DFT results

We ran PBE0-D3(BJ)//ωB97X-D3(BJ) on the gas-phase dissociation LaCl2(NHtBu) → LaCl2 + NHtBu (remark: not checked against measurements) and found that its dissociation energy at 0 K is 3.88 eV.
We ran HSE06 on r²SCAN geometries on an In atom (bonded to 6 O; 2.87 Å from the defect) at interstitial H (charge -1; as a hydroxyl; nearest metals Zn at 2.3 Å, In at 2.5 Å, In at 2.7 Å, In at 2.8 Å and In at 2.9 Å) in amorphous In-Zn mixed oxide with a molar In-to-Zn ratio of 2:1 (remark: such values missed their lab check, which had only other elements; a learned potential made the glass; it may ionize in a larger cell; metals trap two of the electrons, and in HSE06 such forms are almost never as stable as charge +1) and found that its quadrupole coupling constant C_Q of ¹¹⁵In is -163 MHz.
We ran r²SCAN on an H on metal at an O vacancy holding two H (charge +2) in amorphous In-Ga mixed oxide with a molar In-to-Ga ratio of 1:1 (remark: such values missed their lab check, which had only other elements; a learned potential made the glass; some sites aren't minima in HSE06) and found that its mean magnitude of the ²H quadrupolar coupling constant C_Q over 8 sites is 0.072 MHz, its min. absolute ²H QCC (C_Q, 8 sites) is 0.060 MHz, its max. absolute ²H QCC (C_Q, 8 sites) is 0.082 MHz and its SD (1σ) of abs(C_Q) for ²H over 8 sites is 0.009 MHz.
We ran r²SCAN on B migration by the interstitial mechanism in V [Im-3m] (at the highest saddle for diffusion in three dimensions, B next to 8 V) (remark: run without spin, though r2SCAN would give the crystal moments) and found that its q_Bader(B) is -1.58 e and its volume of the B atom's Bader basin is 11.5 Å3.
We ran r²SCAN ΔSCF on an In atom (with a share of the trapped electrons; neighbours O at 2.14, 2.21, 2.25, 2.35 and 2.48 Å; nearest metal In at 2.84 Å; 2.5 Å from the defect) at interstitial H (charge -1; as a hydroxyl; nearest metals In at 2.5 Å, In at 2.5 Å, Zn at 2.5 Å, In at 2.6 Å and In at 2.7 Å) in amorphous InGaZnO_x (In/Ga/Zn molar ratio 5/1/3) (remark: not checked against measurements; a learned potential made the glass; it may ionize in a larger cell; metals trap two of the electrons, and in HSE06 such forms are almost never as stable as charge +1; includes a lasting rearrangement of the glass; without the cell's charged background, about 0.2 eV higher per unit of positive charge) and found that its In 3d binding energy relative to the average for indium in the defect-free film is -0.67 eV.
When SiBrI₃* → SiBrI₂* + I* on the Si-terminated Mo₅Si₃(110) surface is calculated with r²SCAN+rVV10//rev-vdW-DF2 (remark: not checked against measurements), the surface reaction energy ΔE, each adsorbate in its own cell is -0.48 eV.
When an N atom (in C4H13N2Si; bonded to 2 C and Si; one of 2 alike) of the adsorbed product of the step O-H* + SiH(NMe2)3 → O-SiH(NMe2)2* + HNMe2 on hydroxylated (0001) surface of wurtzite ZnO with 5.6 bridging OH groups per nm² (coverage 0.92 per nm²) is calculated with PBEsol ΔSCF on r²SCAN+rVV10 geometries (remark: its lab check passed, but had no case like this; the slab has an unscreened polarization field; the slab's own field lowers the top's lines by roughly 0.2 eV against the substrate's; the product may have lower forms), the N 1s core-level binding energy (CLBE, from the surface's pre-adsorption vacuum level, aligned to one measured peak) is 402.35 eV.
When the reaction S-S + NH3 → S-NH2 + H-S of one molecule with one S-S bond in GeS₂ (amorphous) (at one 2.06 Å bond picked as typical, with the attacked S bonded to 2 S, and the leaving S to 1 S and 1 Ge at an angle of 96° to the bond) is calculated with rev-vdW-DF2 on r²SCAN+rVV10 geometries (remark: barely checked against measurements; a learned potential made the glass; probably about 0.2 eV too low, to judge by coupled cluster on molecules), the TS energy (relative to the isolated molecule and bare glass) is 1.28 eV and the transition-state energy above the molecule's lowest state beside the bond is 1.74 eV.
When the reaction Zr(CH3CH(CH2)CH3)Cl3* + H* → ZrCl3* + CH3CH(CH3)CH3* on Al-terminated D023-ZrAl3(110) is calculated with rev-vdW-DF2 (remark: this method puts whole depositions too far uphill), the surface reaction energy ΔE, each adsorbate in its own cell is 0.19 eV.
We ran r²SCAN ΔSCF on an O atom (neighbours In at 2.01 Å (which has 6 O), In at 2.10 Å (6 O), In at 2.11 Å (6 O)) in amorphous InGaZnO_x (In/Ga/Zn molar ratio 10/1/1) (defect-free, quenched sample 7) (remark: not checked against measurements; a learned potential made the glass) and found that its O 1s binding energy relative to the average for oxygen in the defect-free film is -0.81 eV.
We ran ωB97X-D3(BJ) on gaseous Mo(vtms)(CO)5 (name: pentacarbonyl(vinyltrimethylsilane)molybdenum) and found that its smallest molybdenum–carbon internuclear separation (central atom to ligand) is 2.003 angstrom, its center-to-ligand d_max(Mo–C) is 2.430 angstrom, its narrowest C–Mo–C angle is 86 °, its largest C–Mo–C bond angle is 178 °, its smallest C-Mo-vtms angle is 87 degrees and its largest C-Mo-vtms angle is 177 degrees.
When oxygen interstitial close to the amorphous Al₂O₃/amorphous InGaZn₄O₇ interface (6.7 Å into the amorphous InGaZn4O7 from interface 1, bonded to 2 O at charge +2, bonded to 1 Ga + 1 In + 2 Zn at charge -2) is calculated with HSE06 (remark: one site in one model), the net spin magnetic moment in charge state -1 is 1 Bohr magnetons, the shortest interatomic distance from the O atom to a bonded neighbour, Zn, charge state -1 is 1.994 angstrom, the partial charge of the oxygen atom from intrinsic atomic orbitals, charge state -1 is -0.68 e and the maximum Hirshfeld spin moment on a single atom (O), charge state -1 is 0.76 Bohr magnetons.